Simulation summary

When C incorporated on the Si sublattice (C_Si) in α-N4Si3 (at the 6c position, 4 × N at ⟨d⟩ = 1.74 Å) is calculated with DFT-HSE06 (remark: this charge state isn't settled), the C–N nearest-neighbour bond length for charge 0 is 1.50 Å, the Δr(C) from the lattice site, q = 0 is 0.08 Å, the C–N nearest-neighbour bond length for charge -1 is 1.42 Å, the Δr(C) from the lattice site, q = -1 is 0.54 Å, the C–N nearest-neighbour bond length for charge -2 is 1.47 Å and the Δr(C) from the lattice site, q = -2 is 1.07 Å.

When a C interstitial (C_i) in wurtzite InN (P6_3mc, hexagonal) is calculated with DFT-r2SCAN, the C–N nearest-neighbour bond length for charge +4 is 1.23 Å.

When a C interstitial (C_i) in hexagonal BN is calculated with r2SCAN+rVV10, the C–N nearest-neighbour bond length for charge +2 is 1.34 Å, the C–N nearest-neighbour bond length for charge +1 is 1.41 Å, the C–B nearest-neighbour bond length for charge -1 is 1.51 Å and the C–B nearest-neighbour bond length for charge -2 is 1.49 Å.

When C incorporated on the N sublattice (C_N) in ordered In0.125Al0.875N (Cm, monoclinic) (ordered alloy, Wyckoff position 2a, coordinated by 4 Al at an average distance of 1.92 Å) is calculated with DFT-HSE06 (remark: this charge state isn't settled), the C–N nearest-neighbour bond length for charge +4 is 1.25 Å, the Δr(C) from the lattice site, q = +4 is 0.16 Å, the C–Al nearest-neighbour bond length for charge +1 is 2.00 Å, the Δr(C) from the lattice site, q = +1 is 0.11 Å, the C–Al nearest-neighbour bond length for charge 0 is 1.97 Å and the Δr(C) from the lattice site, q = 0 is 0.08 Å.